DFT results

[CCSD(T)//PBE0-D3(BJ)] gas-phase reaction SnH3(CF3) → SnH2 + CHF3 (remark: not checked against measurements): reaction enthalpy ΔHr at T = 298 K = 30.4 kJ mol⁻¹
[r²SCAN] amorphous In-Ga-Zn oxide (In:Ga:Zn = 2:1:1), In atom (bonded to 6 O; 2.82 Å from the defect) at interstitial H (charge +1; as a hydroxyl; nearest metals Zn at 2.5 Å, Ga at 2.5 Å, In at 2.6 Å, Ga at 2.7 Å and In at 2.8 Å) (remark: not checked against measurements; a learned potential made the glass; without the cell's charged background, about 0.2 eV higher per unit of positive charge; with the core hole its sign may differ): ΔEB(In 1s, initial state) with respect to the pristine-film In average = -0.10 eV, In 1s BE shift (initial state only, same atom, defective minus pristine) = -0.14 eV
[r²SCAN ΔSCF on r²SCAN+rVV10 geometries] hydroxylated α-Al2O3(0001), with 15.3 bridging OH per nm², surface O atom (bonded to H and Al, and to B of the adsorbate; donating an H bond to O; 0.6 Å above the adsorbate-free surface's top heavy atom) beside intact adsorbed BBr3, coverage 0.73 per nm² (remark: its lab check passed, but had no case like this; a bond of the surface opens): O 1s XPS peak position on a binding-energy scale zeroed at the adsorbate-free surface's vacuum level and calibrated with one measured line = 536.90 eV, ΔBE(O 1s) vs. the substrate peak = 2.66 eV, initial-state O 1s chemical shift referenced to the substrate signal = 2.31 eV, final-state contribution to the O 1s core-level shift relative to the substrate peak = 0.35 eV
[PBE0-D3(BJ)//ωB97X-D3(BJ)] gas-phase dissociative electron attachment e⁻ + Si(OH)3(OMe) → Si(OH)3⁻ + OCH3 (remark: not checked against measurements): thermodynamic threshold energy at 0 K = 3.80 eV
[r²SCAN+rVV10 on rescaled r²SCAN geometries] orthorhombic titanium disilicide (Fddd), Br in an interstitial position, Br takes a site of Si and pushes that atom out, under 1 bar of Br2, if no compound forms (remark: not checked against measurements): log10 of the equilibrium concentration of dissolved Br in atoms per host atom at 100 °C = -56.6, log10 of the equilibrium concentration of dissolved Br in atoms per host atom at 400 °C = -33.5, log10 of the equilibrium concentration of dissolved Br in atoms per host atom at 800 °C = -22.8
[r²SCAN] (11-22)[1-100] symmetric tilt grain boundary in hcp Hf (remark: not checked against measurements): bulk work of separation W_sep for the same planes as the GB = 4.30 J/m²
[r²SCAN] monoclinic zirconia, Nb incorporated on the Zr sublattice (remark: the spin is unsure): number of unpaired electrons (q = +1) = 0.0, number of unpaired electrons (q = 0) = 1, number of unpaired electrons (q = -1) = 2, Nb site-projected magnetic moment inside the PAW augmentation sphere, defect charge 0 = 0.72 μB, Nb site-projected magnetic moment inside the PAW augmentation sphere, defect charge -1 = 1.32 μB
[rev-vdW-DF2] surface decomposition of SiHBr2* to SiBr2* + H* on the Si termination of tetragonal-phase MoSi2(112) (remark: this method missed its lab check): forward barrier Ea,fwd, referenced to the adsorbed reactant = 0.56 eV
[ωB97X-D3(BJ)] product complex for the gas-phase ligand-exchange reaction MoCl5 + SiH(CH3)3 → MoHCl4 + SiCl(CH3)3, doublet: Si-Cl internuclear distance for the bond formed in going from reactants to products = 2.13 Å, Mayer bond order (MBO) of the Si–Cl bond created during the reaction = 0.89
[HSE06 + Boltzmann transport with a constant relaxation time] orthorhombic Ca4Ge3Ni4 (Cmcm), r2SCAN structure, axes a < b < c (remark: the same calculation in r2SCAN missed its lab check on Hall coefficients for a constant mean free path; so anisotropic that a polycrystal's value can lie far from the mean): normal Hall coefficient at 295 K (low field along a, negative for n-type conduction) = -21.8 ×10⁻¹⁰ m³/C, ordinary Hall coefficient R0 at 295 K in a weak field parallel to b (negative for electron-like carriers) = 2.59 ×10⁻¹⁰ m³/C, ordinary part of the weak-field Hall coefficient at 295 K for H//c (RH < 0 if electron-like) = -1.21 ×10⁻¹⁰ m³/C, directionally averaged low-field Hall coefficient R0 at T = 295 K = -6.82 ×10⁻¹⁰ m³/C
[LAK on r²SCAN geometries] a-InGaZnO (In:Ga:Zn = 4:2:3), O atom (bonded to 2 In and 1 Ga; 2.67 Å from the defect) at interstitial H (charge -1; as H on metal; nearest metals Ga at 1.6 Å, Zn at 2.0 Å, In at 2.7 Å, Zn at 3.0 Å and Zn at 3.3 Å) (remark: such values missed their lab check; a learned potential made the glass; usually not the lowest form at this charge): ¹⁷O quadrupolar coupling constant C_Q = 4.87 MHz
[r²SCAN+rVV10] hydrogen-free a-SiOC containing 9 at.% carbon (Si42C10O64 cell), one CO molecule, at one cell's bottleneck, in a ring of 7 Si and 7 O atoms, centred 2.31 Å from the nearest atom of the undisturbed glass, closest contact C to O 2.52 Å, at the transition state (remark: the glass is a bond-switching model; for the intact gas, which may also react with the glass): sum of the net Bader charges of the molecule's atoms = -0.03 e, bond length of the molecule = 1.139 Å, greatest distance moved by any atom of the glass = 0.23 Å, E_strain (glass) = 0.22 eV
[r²SCAN] amorphous In2O3, In atom (bonded to 6 O; to 7 O without the defect; 3.52 Å from the defect) at an O vacancy (charge +2; the missing O was bonded to 3 In; nearest metals In at 2.1 Å, In at 2.5 Å, In at 3.3 Å, In at 3.4 Å and In at 3.5 Å) (remark: such values missed their lab check, which had only other elements; a learned potential made the glass; includes a lasting rearrangement of the glass): indium-115 quadrupolar coupling C_Q = -153 MHz, η (EFG) = 0.86
[transition-state theory on ωB97M-V//r²SCAN+rVV10 with a CCSD(T) cluster correction] 4H-SiC(000-1) with all other sites capped by H, reaction H(g) + CH3* → CH2* + H2(g) (abstraction by a radical) at a surface C atom, a neighbouring C bears H, 0.98 nm² cell (remark: r2SCAN+rVV10 missed its lab check on barriers): common logarithm of the barrier-crossing frequency per free site, in s⁻¹, from the gas at 1 Torr and 1100 °C = 4.2, common logarithm of the barrier-crossing frequency per free site, in s⁻¹, from the gas at 1 Torr and 1350 °C = 4.4, common logarithm of the barrier-crossing frequency per free site, in s⁻¹, from the gas at 1 Torr and 1600 °C = 4.5
[ωB97X-D3(BJ)] gaseous Si(OH)4, name: tetrahydroxysilane: q_Hirshfeld(Si) = 0.56 e, Hirshfeld partial charge of each hydroxide ligand = -0.14 e
[DD-PBE0 on HSE06 geometries] wurtzite zinc oxide, Ag incorporated on the Zn sublattice, charge +1, spin 1, about Cs symmetry, nucleus: O with 3 Zn at 2.02 Å and 1 Ag at 2.13 Å, 2.13 Å from the atom with the most spin, mean of 2 alike: a_iso(¹⁷O) = -24.8 MHz, ¹⁷O dipolar hyperfine coupling T (A∥ = a_iso + 2T) = -31.1 MHz, ¹⁷O nuclear quadrupole coupling e²Qq/h = -7.18 MHz, Voronoi atomic spin population ρ = 0.396 electrons
[r²SCAN] Cu (Fm-3m), H migration by the interstitial mechanism (remark: this method missed its lab check on activation energies): migration energy for three-dimensional diffusion excluding zero-point energy = 0.37 eV, Em (3D diffusion, with ZPE) = 0.41 eV
[B2GP-PLYP-D3(BJ)//ωB97X-D3(BJ)] electron-induced ion-pair dissociation of gaseous Ru(CO)4(OH2) into H2O⁺ and Ru(CO)4⁻ (remark: not checked against measurements): thermodynamic threshold energy at 0 K = 10.78 eV
[B3LYP-D4/C-PCM] scission of the Si-N bond of Si(NH2)2F-NHSiH3 (a Si3N4 model cluster) by HF2⁻ in aqueous solution, 1 further explicit water, etchant at 1 mol/L, associative path (remark: this method missed its lab check; probably overstates the barrier, as another protonated group would leave first; with so few waters the separated reactants lie too high, so the etchant seems too reactive; ωB97M-V's Si-N barriers are far below those from measured etch rates): free energy difference at 25 °C between the two points that fix the ωB97M-V barrier (upper minus lower) = 45.1 kJ mol⁻¹
[ωB97X-D3(BJ)] gaseous Zn(CH2tBu)Cl⁺, doublet, cation of: chloro(neopentyl)zinc: q_Hirshfeld(Zn) = 0.64 e, Hirshfeld charge on the neopentyl ligand = 0.54 e, q_Hirshfeld(Cl) = -0.19 e, Zn Hirshfeld spin population = 0.18, Hirshfeld spin population on the neopentyl ligand = 0.76, Cl Hirshfeld spin population = 0.06
[r²SCAN molecular dynamics] AlN(10-10) surface without adsorbates, recoil ejection of N from the surface, kick along the outward normal to the N atom, which has 4 N-Al bonds to the surface and lies 0.84 Å below the highest atom, 0.93 nm² cell at 0 K (remark: not checked against measurements; from the kinematics of one elastic head-on hit from behind, so not a sputtering threshold): lowest helium ion kinetic energy that can impart the threshold recoil = 17.6 eV, lowest neon ion kinetic energy that can impart the threshold recoil = 12.6 eV, lowest argon ion kinetic energy that can impart the threshold recoil = 15.8 eV, lowest krypton ion kinetic energy that can impart the threshold recoil = 24.8 eV, lowest xenon ion kinetic energy that can impart the threshold recoil = 35.0 eV, threshold incident electron energy Eth for knock-on ejection = 72.6 keV
[harmonic transition-state theory on RPBE//rev-vdW-DF2] reaction Ta((CH3)3CN)(N(CH3)2)2(NH)* → Ta((CH3)3CN)(HN(CH3)2)(N(CH3)2)N* on N-terminated ε-TaN(10-11): decadic logarithm of the forward rate coefficient in s⁻¹ at 200 °C = 2.4, decadic logarithm of the forward rate coefficient in s⁻¹ at 300 °C = 4.4, decadic logarithm of the forward rate coefficient in s⁻¹ at 400 °C = 5.7, log10(k_rev/s⁻¹) at 300 °C = 3.5
[HSE06 on r²SCAN geometries] amorphous indium-zinc oxide (1:3 In:Zn), In atom (neighbours O at 2.04, 2.04, 2.11 and 2.22 Å; nearest metal Zn at 2.96 Å; 2.32 Å from the defect) at an O vacancy (charge +1; the missing O was bonded to 2 In and 1 Zn; nearest metals Zn at 1.8 Å, In at 2.2 Å, In at 2.3 Å, Zn at 3.2 Å and Zn at 3.3 Å) (remark: not checked against measurements; a learned potential made the glass; it may ionize in a larger cell; this method's Ga and In couplings were 30 to 70% too small in two measured radicals; the isotropic part lacks core polarization; this form is never the stable one in HSE06): ¹¹⁵In isotropic hyperfine coupling constant = 155 MHz, principal hyperfine parameter Aii of ¹¹⁵In (smallest in magnitude) = 144 MHz, principal value of A(¹¹⁵In) with the second-largest magnitude = 145 MHz, strongest principal hyperfine coupling to the indium-115 nucleus = 175 MHz
[scalar-relativistic MP2] isolated system of one neutral selenium atom and one neutral cesium atom, lowest electronic state found, relative to the separate atoms (remark: not checked against measurements): interaction energy at a separation of 1.3 Å = 73.59 eV, interaction energy at a separation of 1.4 Å = 50.32 eV, interaction energy at a separation of 1.5 Å = 34.28 eV, interaction energy at a separation of 1.6 Å = 23.30 eV, interaction energy at a separation of 1.8 Å = 10.50 eV, interaction energy at a separation of 2 Å = 4.003 eV